Computed values

Within r2SCAN meta-GGA, orthorhombic VS (vanadium(II) sulfide) (space group No. 63) is found to have a modulus of rigidity of 64 GPa and a modulus of elasticity of 158 GPa.